InGa2Se3 in #12 was studied in r2SCAN+D3(BJ), where its hole mass (harmonic mean over directions) equals 0.901 m_e.

LiLuCl4 in #88 (+2.4% biaxial strain in (100), no Poisson relaxation) was studied in GGA-PBEsol (remark: doubtful), where its hole mass (harmonic mean over directions) equals 1.079 m_e.